Crystal  Space group  System  Theory  E<sub>strained</sub> − E<sub>unstrained</sub> [meV atom⁻¹]  Uniaxial stress (tension positive) [GPa]
Nb2AsP  Cm  -2% uniaxial strain along [100]  PET-OMAD-S (machine-learned potential)  3.529  -3.437